Simulation summary

Formula; Case; Functional; Remark; C_Q (e²qQ/h) of ¹⁷O [MHz]
InGaZnO4 (amorphous, quench rate = 270 K/ps); "O atom (bonded to 2 In and 1 Ga; to 2 In, 1 Ga and 1 Zn without the defect; 3.22 Å from the defect) at an O vacancy holding one H (charge +1; as H on metal; the missing O was bonded to 1 In and 3 Zn; nearest metals Zn at 1.9 Å, Zn at 2.3 Å, In at 2.6 Å, Zn at 2.9 Å and Ga at 3.2 Å)"; LAK on r²SCAN geometries; "such values missed their lab check; a learned potential made the glass; includes a lasting rearrangement of the glass"; 2.29